DFT results

[r2SCAN] Al₃Ni₅ (No. 65), missing Al atom (V_Al), site of multiplicity 4 and symmetry m2m, with the a axis shorter than b: ΔV_rel, 128-site supercell = -6.1 Å³
[RPBE//rev-vdW-DF2] surface-bound cyclo-CH₂CHCHCHCHCH on Si-terminated, (210)-oriented TiSi (unit cell with b < c < a) (remark: the same calculation in rev-vdW-DF2 missed its lab check): E_form using CH₄ gas and H₂ gas as references = 8.03 eV
[r²SCAN+rVV10] RuO₄ on fluorinated β-Ga₂O₃(010) (2.9 terminal F and 8.7 bridging F per nm²), coverage 0.73 per nm², intact (remark: not checked against measurements; the surface is metastable, as it has a lower form): E_ads (negative for stable adsorption) = -1.19 eV
[harmonic transition-state theory on RPBE//rev-vdW-DF2] dissociation of adsorbed SiN(CH₃)₂ into adsorbed N(CH₃)₂ and an adsorbed Si atom on Si-terminated TaSi₂(101̄2): log10 of the forward rate constant in s⁻¹ at 200 °C = 2.4, log10 of the forward rate constant in s⁻¹ at 300 °C = 4.2, log10 of the forward rate constant in s⁻¹ at 400 °C = 5.4, log10 of the reverse rate constant in s⁻¹ at 300 °C, per site at unit coverages = 6.4
[transition-state theory on optB88-vdW//r²SCAN+rVV10] amorphous Al₂O₃ with 7.2 OH per 100 Å² of surface, MoO2Cl2 adsorbed on a full inhibitor layer of butyltrihydroxysilane (bound by Si(nBu)(OH)3 + OH* → SiC4H11O3* + H2O; 3.6 per nm²), less one molecule per cell,, 1.11 nm² cell, gas at 10 Pa (remark: not checked against measurements; one patch of a glass that a learned potential made; the reference layer relaxed to a lower form; the slab has a lower form; with estimated vibrations): log10(equilibrium coverage) of the molecularly adsorbed species at 400 °C, as a fraction of sites and with reactions neglected = -6.1
[rev-vdW-DF2] P_Ti defect at a depth of 4.5 Å in Si-terminated C49-TiSi₂(021), axes a < c < b, P relaxes off the site (remark: this method missed its lab check on pure metals; the real surface would probably be partly covered by its own adatoms; metastable, as a structure with a displaced host atom lies over 1 eV lower): substitutional impurity formation energy (μ_P set by gaseous PH₃ minus 3/2 H₂, μ_Ti by bulk solid Ti) = 4.13 eV
[r2SCAN] copper (No. 225), substitutional-interstitial Mo-B pair (Mo on the Cu site), 108-site supercell, 2.01 Å apart, sharing 4 host neighbours, B beside 5 Cu: shortest B-Cu interatomic distance = 1.92 Å
[HSE06 on r²SCAN geometries] a-In–Ga–Zn–O with cation ratio In:Ga:Zn = 2:2:1, O atom (bonded to 2 In and 1 Ga; 3.91 Å from the defect) at interstitial H (charge -1; as H on metal; nearest metals In at 1.9 Å, In at 2.0 Å, In at 2.2 Å, Zn at 2.9 Å and Ga at 3.2 Å) (remark: such values missed their lab check; a learned potential made the glass; usually not the lowest form at this charge): ¹⁷O NMR quadrupolar coupling parameter C_Q = 6.36 MHz
[optB88-vdW//rev-vdW-DF2] SiHCl₂* dissociation to SiCl₂* + H* at the (110) surface of tungsten (remark: not checked against measurements): energy of reaction with all species adsorbed separately = -0.12 eV
[r²SCAN+rVV10] HfO₂:Gd (Pca2₁, 6.25% cation-site substitution, 1.56% of O sites vacant for charge balance), (111) film at +2% biaxial strain, one quasi-random Hf30Gd2O63 cell, single domain, axis 1 the long one and 3 along the polarization as counted from fluorite (remark: not checked against measurements): piezoelectric coefficient e33 = -1.51 C m⁻², piezoelectric coefficient e31 = -2.48 C m⁻², piezoelectric coefficient e32 = -1.81 C m⁻², piezoelectric coefficient e15 = -0.41 C m⁻², piezoelectric coefficient e24 = 0.61 C m⁻²
[r²SCAN+rVV10] ZrO₂:Ni (Pca2₁, 3.12% cation-site substitution, 1.56% of O sites vacant for charge balance), stress-free, one quasi-random Zr31NiO63 cell: density ρ = 5.958 g/cm³, effective polar phonon frequency = 306 cm^-1
[harmonic transition-state theory on RPBE//rev-vdW-DF2] the reaction SiHI* → SiH* + I* on Ni/Si-terminated NiSi(010) (axes b < a < c): log10 of the forward rate constant in s⁻¹ at 200 °C = 10.5, log10 of the forward rate constant in s⁻¹ at 300 °C = 10.9, log10 of the forward rate constant in s⁻¹ at 400 °C = 11.1, log10 of the reverse rate constant in s⁻¹ at 300 °C, per site at unit coverages = 7.9
[r²SCAN+rVV10] amorphous SiO₂ with 4.1 OH per 100 Å² of surface, HfCl4 adsorbed on a full inhibitor layer of tris(dimethylamino)(methyl)silane (bound by SiMe(NMe2)3 + H* → SiC5H15N2* + C2H7N; 1.4 per nm²), 1.45 nm² cell (remark: one patch of a glass that a learned potential made; the slab has a lower form): minimum Hf(molecule)–O(surface) distance = 2.35 Å, vertical position of the precursor's Hf atom relative to the topmost non-hydrogen atom of the unperturbed layer, positive above = -1.6 Å, Bader net charge of the adsorbate = -0.02 e
[ωB97X-D3(BJ)] gaseous GaMe(OH2)⁺, doublet, cation of: aqua(methyl)gallium: Hirshfeld charge of the gallium atom = 0.63 e, Hirshfeld partial charge on the methyl (Me) ligand = 0.06 e, Hirshfeld charge on the aqua ligand = 0.31 e, Hirshfeld spin density on Ga = 0.66, Hirshfeld spin population on CH₃ = 0.30, Hirshfeld spin population on the aqua ligand = 0.04
[transition-state theory on RPBE//r²SCAN+rVV10] bare β-Si3N4(0001), etch step CF3I(g) → CF2 (on 1 N) + F (on 1 Si) + I (on 1 Si) (CF3I breaking its C-I bond), 1.50 nm² cell (remark: not checked against measurements; the surface is metastable, as it has a lower form): log10 of the forward rate per vacant site (s⁻¹) from the gas at a reactant partial pressure of 1 Torr and 250 °C = -9.8, log10 of the forward rate per vacant site (s⁻¹) from the gas at a reactant partial pressure of 1 Torr and 600 °C = -5.1, common logarithm of the rate coefficient in s⁻¹ for crossing the barrier from the adsorbed state at 25 °C = -12.5, common logarithm of the rate coefficient in s⁻¹ for crossing the barrier from the adsorbed state at 250 °C = -1.5, common logarithm of the rate coefficient in s⁻¹ for crossing the barrier from the adsorbed state at 600 °C = 4.3
[r²SCAN+rVV10//rev-vdW-DF2] the reaction HF* → F* + H* on Ru(0001) precovered with 3.9 CO per nm², 1.02 nm² cell (remark: not checked against measurements): energy of reaction with all species adsorbed separately = -0.71 eV
[B3LYP-D4/C-PCM] second transition state in the aqueous cleavage of the Si-O bond of Si(OCH3)2(CH2OC(O)(C(CH3)(=CH2)))-OCH3 by OH⁻, 3 further explicit waters, etchant at 1 mol/L, associative path; at this point: Si-O breaks and 2 H transfers: length of the Si–O bond to the leaving group = 2.521 Å, unsigned wavenumber of the imaginary mode = 82 cm^-1
[ωB97M-V//ωB97X-D3(BJ)] gaseous WF2Cl4, name: tetrachlorodifluorotungsten (remark: not checked against measurements; far from the other functionals): EA_v = 4.19 eV, electron affinity (adiabatic) = 4.44 eV, vertical electron detachment energy of the anion = 4.66 eV
[PBE0-D3(BJ)/SMD//B3LYP-D4 with 12 explicit outer waters] exchange reaction C₂H₅NO₂ + [Si(C₂H₄NO₂)(OH)₄]⁻ ⇌ H₂O + [Si(C₂H₄NO₂)₂(OH)₃]⁻ in aq. solution, ligand, in any protonation state: glycinate (remark: not checked against measurements, and ωB97M-V/SMD's mean absolute error on binding constants is 1.8 log units): log10(Keq) at T = 25 °C = -5.2
[RPBE//rev-vdW-DF2] H₂ on the (111) surface of iridium precovered with 1.9 CH₂CHCH₂ species per nm², 1.03 nm² cell (remark: the same calculation in rev-vdW-DF2 missed its lab check on clean surfaces): adsorption energy (negative values indicate binding) = 0.02 eV, adsorption energy difference from the bare surface (positive if weaker) = -0.01 eV
[HSE06] wurtzite gallium(III) nitride (No. 186), Sc on the Ga site (Sc_Ga), in its lowest form at each charge (remark: not checked against measurements): lowest eigenvalue of the elastic dipole tensor in charge state 0 (positive for lattice expansion) = 5.1 eV, second-largest principal component of the elastic dipole tensor for charge state 0 (positive if the defect expands the lattice) = 7.9 eV, largest eigenvalue of the defect force-dipole tensor at charge 0 (positive when the defect expands the lattice) = 7.9 eV
[RPBE//r²SCAN+rVV10] initially bare InP(110), after adsorbing 4.1 HCl per nm², 1.47 nm² cell (remark: r2SCAN+rVV10 missed its lab check on level shifts): ΔV_vac relative to the unmodified surface, referenced to the bulk-like potential in the slab interior = 1.21 eV
[HSE06 on r²SCAN geometries] a-In–Ga–Zn–O with cation ratio In:Ga:Zn = 10:1:1, O atom (bonded to 4 In; 2.90 Å from the defect) at interstitial H (charge -1; as a hydroxyl; nearest metals In at 2.6 Å, Zn at 2.6 Å, In at 2.7 Å, In at 2.8 Å and Zn at 2.9 Å) (remark: such values missed their lab check; a learned potential made the glass; it may ionize in a larger cell; metals trap two of the electrons, and in HSE06 such forms are almost never as stable as charge +1): ¹⁷O NMR quadrupolar coupling parameter C_Q = 4.11 MHz
[rev-vdW-DF2] transition state for N diffusion into Rh(111), the most weakly bound atom of an adsorbed layer of 5.3 N atoms/nm² (3 per cell), with the others left on the surface, between its most stable site up to 2.15 Å deep and that 2.15 to 4.3 Å deep: N vib. freq. (fixed host, lower of 2 modes ⊥ to path) = 731 cm^-1, frequency ν of the stiffer of the two N vibrations perpendicular to the diffusion path, host held fixed = 766 cm^-1